transition-state theory on rev-vdW-DF2//r2SCAN+rVV10 predicts that the reaction Ru(dmpd)2 → C14H21Ru* + H* (by C-H scission; Ru(dmpd)2 = bis(2,4-dimethylpentadienyl)ruthenium) at a full inhibitor layer of acetylacetone (enol) (bound by Hacac → C5H7O2* + ½ H2; 2.5 per nm²), less one molecule per cell, on bare ruthenium(0001) (cell footprint 1.57 nm², gas pressure set to 10 Pa) (remark: not checked against measurements; with estimated vibrations) has an Arrhenius activation energy for reaction from the adsorbed state (250 °C) of 0.51 eV, a common logarithm of the forward reaction rate coefficient (per second, from the adsorbed state) at 250 °C of 7.4, a common logarithm of the rate coefficient for the reverse process (per second) at 250 °C of 7.1 and a log10 γ (γ = reaction probability per collision) at 250 °C of -4.0.
transition-state theory on HSE06-D3(BJ)//r2SCAN+rVV10 gives the reaction CF3COOH → O2CCF3* + H* (opening one of the surface's Si-N bonds) on non-crystalline Si3N4 with 4.3 surface NH2 and 4.3 surface NH per square nanometer (cell footprint 1.16 nm², gas pressure set to 10 Pa) (remark: r2SCAN+rVV10 missed its lab check on sticking probabilities; its edge-sharing tetrahedra may be unusually reactive; one patch of a glass that a learned potential made; the slab has a lower form; with estimated vibrations) an Arrhenius activation energy for reaction from the adsorbed state (250 °C) of 0.10 eV, a common logarithm of the forward reaction rate coefficient (per second, from the adsorbed state) at 250 °C of 11.6, a common logarithm of the rate coefficient for the reverse process (per second) at 250 °C of 7.8 and a lg(rf / s⁻¹) per site, reverse reaction excluded, T = 250 °C of 4.3.
transition-state theory on r2SCAN+rVV10 gives the reaction O-H* + MoCl5 → O-MoCl4* + HCl at a full inhibitor layer of hexafluoroacetylacetone (enol) (bound by Hhfac + OH* → C5HO2F6* + H2O; 2.7 per nm²), less one molecule per cell, on amorphous Al2O3 with 7.2×10¹⁴ OH/cm² (cell footprint 1.11 nm², gas pressure set to 10 Pa) (remark: not checked against measurements; one patch of a glass that a learned potential made; the slab has a lower form; with estimated vibrations) an Arrhenius activation energy for reaction from the adsorbed state (400 °C) of 0.62 eV, a log10(A / s⁻¹) for the reaction from the adsorbed state at 400 °C of 13.2, a common logarithm of the forward reaction rate coefficient (per second, from the adsorbed state) at 400 °C of 8.6 and a log10 γ (γ = reaction probability per collision) at 400 °C of -3.6.
transition-state theory on HSE06-D3(BJ)//r2SCAN+rVV10 gives the reaction Mo(CO)6 → Mo(CO)5* + CO on amorphous SiO2 surface with 4.1 F atoms per nm² (cell footprint 1.45 nm², gas pressure set to 10 Pa) (remark: r2SCAN+rVV10 missed its lab check on sticking probabilities; one patch of a glass that a learned potential made; the saddle may be that of another motion; the slab has a lower form) an Arrhenius activation energy for reaction from the adsorbed state (250 °C) of 1.57 eV, a common logarithm of the forward reaction rate coefficient (per second, from the adsorbed state) at 250 °C of -0.8, a common logarithm of the rate coefficient for the reverse process (per second) at 250 °C of 10.9 and a log10 γ (γ = reaction probability per collision) at 250 °C of -11.9.
transition-state theory on rev-vdW-DF2//r2SCAN+rVV10 predicts that the reaction [C5HF6O2]* + HfCp(NMe2)3 → NMe2* + [C5HF6O2]Hf(C5H5)(NMe2)2* (HfCp(NMe2)3 = (cyclopentadienyl)tris(dimethylamido)hafnium) at a full inhibitor layer of hexafluoroacetylacetone (enol) (bound by Hhfac + OH* → C5HO2F6* + H2O; 2.5 per nm²) on amorphous HfO2 with 6.7×10¹⁴ OH/cm² (cell footprint 1.19 nm², gas pressure set to 10 Pa) (remark: not checked against measurements; from a constrained structure, not a true saddle; one patch of a glass that a learned potential made; with estimated vibrations) has an Arrhenius activation energy for reaction from the adsorbed state (250 °C) of 4.37 eV, a common logarithm of the forward reaction rate coefficient (per second, from the adsorbed state) at 250 °C of -34.0 and a log10 γ (γ = reaction probability per collision) at 250 °C of -48.3.
transition-state theory on r2SCAN+rVV10 gives the reaction HfCp(NMe2)3 → C11H22HfN3* + H* (by C-H scission; HfCp(NMe2)3 = (cyclopentadienyl)tris(dimethylamido)hafnium) at a full inhibitor layer of isopropanol (bound by iPrOH → C3H7O* + ½ H2; 4.0 per nm²) on bare tungsten(110) (cell footprint 1.48 nm², gas pressure set to 10 Pa) (remark: not checked against measurements; the top may be a constrained point on the way into the layer; with estimated vibrations) an Arrhenius activation energy for reaction from the adsorbed state (250 °C) of 1.57 eV, a log10(A / s⁻¹) for the reaction from the adsorbed state at 250 °C of 8.2, a common logarithm of the forward reaction rate coefficient (per second, from the adsorbed state) at 250 °C of -6.9, a common logarithm of the rate coefficient for the reverse process (per second) at 250 °C of 7.8 and a log10 γ (γ = reaction probability per collision) at 250 °C of -19.5.
transition-state theory on ωB97M-V//r2SCAN+rVV10 gives the reaction O-H* + Ru(tmm)(CO)3 → O-Ru(CO)3(tmm·H)* (Ru(tmm)(CO)3 = tricarbonyl(trimethylenemethane)ruthenium) at a full inhibitor layer of acetylacetone (enol) (bound by Hacac + OH* → C5H7O2* + H2O; 2.0 per nm²), less one molecule per cell, on amorphous TiO2 with 4.1×10¹⁴ OH/cm² (cell footprint 1.46 nm², gas pressure set to 10 Pa) (remark: not checked against measurements; one patch of a glass that a learned potential made; with estimated vibrations) an Arrhenius activation energy for reaction from the adsorbed state (250 °C) of 1.03 eV, a common logarithm of the forward reaction rate coefficient (per second, from the adsorbed state) at 250 °C of 2.8, a common logarithm of the rate coefficient for the reverse process (per second) at 250 °C of 5.0 and a lg(rf / s⁻¹) per site, reverse reaction excluded, T = 250 °C of -3.5.
transition-state theory on rev-vdW-DF2//r2SCAN+rVV10 gives the reaction [C6H6N]* + HfCl4 → Cl* + [C6H6N]HfCl3 at a full inhibitor layer of aniline (bound by aniline → C6H6N* + H*; 4.5 per nm²), less one molecule per cell, on clean C54-TiSi2(001) (cell footprint 1.57 nm², gas pressure set to 10 Pa) (remark: not checked against measurements; from a constrained structure, not a true saddle; the products lie above the transition state; the slab has a lower form; with estimated vibrations) an Arrhenius activation energy for reaction from the adsorbed state (250 °C) of 0.53 eV, a common logarithm of the forward reaction rate coefficient (per second, from the adsorbed state) at 250 °C of 8.0 and a log10 γ (γ = reaction probability per collision) at 250 °C of -5.3.
transition-state theory on optB88-vdW//r2SCAN+rVV10 gives the reaction [C4H9S]* + MoCl5 → Cl* + [C4H9S]MoCl4 at a full inhibitor layer of butanethiol (bound by BuSH + OH* → C4H9S* + H2O; 4.1 per nm²) on amorphous WO3 with 4.1 OH per nm² (a model of tungsten's native oxide) (1.46 nm² cell, gas at 10 Pa) (remark: not checked against measurements; a lower path may exist; an unconfirmed saddle; one patch of a glass that a learned potential made; with estimated vibrations) an Arrhenius activation energy for reaction from the adsorbed state (400 °C) of 1.02 eV, a common logarithm of the forward reaction rate coefficient (per second, from the adsorbed state) at 400 °C of 4.8 and a log10 γ (γ = reaction probability per collision) at 400 °C of -6.4.
transition-state theory on optB88-vdW//r2SCAN+rVV10 gives the reaction Mo(NtBu)2(NMe2)2 → Mo(NtBu)(NMe2)2* + NtBu* (Mo(NtBu)2(NMe2)2 = bis(tert-butylimido)bis(dimethylamido)molybdenum) on bare molybdenum(110) (cell footprint 1.54 nm², gas pressure set to 10 Pa) (remark: r2SCAN+rVV10 missed its lab check on sticking probabilities) an Arrhenius activation energy for reaction from the adsorbed state (250 °C) of 0.44 eV, a common logarithm of the forward reaction rate coefficient (per second, from the adsorbed state) at 250 °C of 9.5, a common logarithm of the rate coefficient for the reverse process (per second) at 250 °C of 1.0 and a log10 γ (γ = reaction probability per collision) at 250 °C of 0.0.
transition-state theory on r2SCAN+rVV10 predicts that the reaction HfCp(OMe)3 → Hf(C5H5)(OMe)2* + OMe* (HfCp(OMe)3 = (cyclopentadienyl)trimethoxohafnium) on pristine (100) surface of TiN (cell footprint 1.16 nm², gas pressure set to 10 Pa) (remark: this method missed its lab check on sticking probabilities; crowded by its periodic images) has an Arrhenius activation energy for reaction from the adsorbed state (250 °C) of 1.41 eV, a log10(A / s⁻¹) for the reaction from the adsorbed state at 250 °C of 13.3, a common logarithm of the forward reaction rate coefficient (per second, from the adsorbed state) at 250 °C of -0.3, a common logarithm of the rate coefficient for the reverse process (per second) at 250 °C of 5.7 and a lg(rf / s⁻¹) per site, reverse reaction excluded, T = 250 °C of -0.3.
transition-state theory on optB88-vdW//r2SCAN+rVV10 gives the reaction [C4H10N]* + HfCl4 → Cl* + [C4H10N]HfCl3 at a full inhibitor layer of butylamine (bound by BuNH2 → C4H10N* + ½ H2; 6.1 per nm²), less one molecule per cell, on bare copper(111) (cell footprint 1.48 nm², gas pressure set to 10 Pa) (remark: not checked against measurements; from a constrained structure, not a true saddle; the top may be a constrained point on the way into the layer; with estimated vibrations) an Arrhenius activation energy for reaction from the adsorbed state (250 °C) of 1.08 eV, a common logarithm of the forward reaction rate coefficient (per second, from the adsorbed state) at 250 °C of 2.4, a common logarithm of the rate coefficient for the reverse process (per second) at 250 °C of -2.6 and a log10 γ (γ = reaction probability per collision) at 250 °C of -8.8.